Calculated properties

crystal	space group	system	functional	remark	E<sub>surf</sub> [J/m2]	expt.
α-cadmium diphosphide(010) surface	-	11.0 Å slab	PET-MAD-S 1.6 (machine-learned potential)	-	0.8	-
Al1 B1 N2(11-20) surface	P3m1	10.0 Å slab	r2SCAN+rVV10	doubtful: it includes the strain energy of another functional's geometry	1.3	-
BaCdAsF	P4/nmm	(100) surface, 8.8 Å film	rSCAN	doubtful: it includes the strain energy of another functional's geometry	0.7	-
vanadium aluminum carbide MAX phase(11-20) surface	P6<sub>3</sub>/mmc	5.8 Å slab	SCAN	doubtful: it includes the strain energy of another functional's geometry	3.0	-
alpha-quartz GeO2	P3221	(0001) surface, 7.7 Å film	optB86b-vdW	doubtful: it includes the strain energy of another functional's geometry	0.9	-
GaAlP2	P3m1	(11-20) surface, 11.5 Å film	DFT-PBEsol	-	0.8	-
rock-salt HfC	Fm-3m	(001) surface, 11.6 Å film	DFT-PBE	-	1.7	HfC (phase not stated): mean surface energy 1.825 J/m² (1773 K, multiphase equilibrium)
C3 Nb1 Ta2(001) surface	Immm	14.1 Å slab	DFT-PBE	doubtful: it includes the strain energy of another functional's geometry	3.5	-
Fe2PtCo	Pmmm	(110) surface, 6.3 Å film	EAM (force field)	-	2.2	-
rock-salt indium monoselenide(110) surface	Fm-3m	8.4 Å slab	PET-OMat-S (machine-learned potential)	-	0.2	-
wurtzite aluminum antimonide(10-10) surface	-	15.2 Å slab	PET-OMat-S (machine-learned potential)	-	0.5	-
Mo1 Si6 W2(001) surface	C222	13.1 Å slab	PET-MAD-S 1.6 (machine-learned potential)	-	1.9	-
Ba1 Hf1 N2(11-20) surface	R3m	3.6 Å slab	DFT-PBE	doubtful: it includes the strain energy of another functional's geometry	0.4	-
Co1 Fe1 Ni1(11-20) surface	P3m1	3.7 Å slab	DFT-PBEsol	-	2.7	-
iron diantimonide(001) surface	Pnnm	4.7 Å slab	MACE-MPA-0 (machine-learned potential)	-	0.9	-
Al2 As1 Ga3 P4(100) surface	Imm2	5.9 Å slab	SevenNet-l3i5 (machine-learned potential)	-	0.8	-
IrO2	Pa-3	(110) surface, 6.9 Å film	DFT-PBEsol	-	2.2	-
Ge1 O4 Si1(110) surface	I4<sub>1</sub>md	6.5 Å slab	rigid-ion Morse (force field)	-	1.9	-
C2 Nb1 V1(110) surface	P4/mmm	4.4 Å slab	DFT-PBEsol	doubtful: it includes the strain energy of another functional's geometry	1.7	-
hexagonal cadmium telluride(11-20) surface	-	14.0 Å slab	DFT-PBE	-	0.2	-
Al1 Ga1 N3 Sc1(010) surface	Imm2	4.4 Å slab	PET-OMat-S (machine-learned potential)	-	0.9	-
Ge2 Ni1 Pd1(100) surface	Pmn2<sub>1</sub>	7.1 Å slab	MS2	doubtful: it includes the strain energy of another functional's geometry	1.5	-
Ge1 Ir1 Pt1 Si1(100) surface	Pmn2<sub>1</sub>	7.2 Å slab	vdW-DF2	doubtful: it includes the strain energy of another functional's geometry	1.2	-
RuPdSi2	P21	(001) surface, 4.7 Å film	optB86b-vdW	doubtful: it includes the strain energy of another functional's geometry	1.5	-
Sr3CrN3	P63/m	(0001) surface, 5.2 Å film	MACE-MPA-0 (machine-learned potential)	-	0.5	-
theta-alumina(100) surface	-	11.6 Å slab	rigid-ion Morse (force field)	-	1.7	Al2O3 (phase not stated): mean surface energy 0.9 J/m²
alpha-bismuth(11-20) surface	-	11.5 Å slab	DFT (LDA)	doubtful: it includes the strain energy of another functional's geometry	0.5	Bi (phase not stated): mean surface energy 0.55 J/m² (523 K, approximate value)
Hf1 Se4 Zr1(100) surface	I-4m2	7.9 Å slab	DFT-PBEsol	doubtful: the cell's symmetry or starting geometry may have kept it from a lower structure	0.4	-
C1 Hf1 N2 Ti2(10-10) surface	P-3m1	10.6 Å slab	WC	doubtful: it includes the strain energy of another functional's geometry	3.4	-
chalcopyrite silver gallium selenide(110) surface	-	6.3 Å slab	SevenNet-l3i5 (machine-learned potential)	-	0.3	-
PtTe	R-3m	(11-20) surface, 7.9 Å film	SevenNet-l3i5 (machine-learned potential)	-	0.7	-
Nb1 Si6 Ta2(001) surface	C222	19.7 Å slab	DFT (LDA)	doubtful: it includes the strain energy of another functional's geometry	2.9	-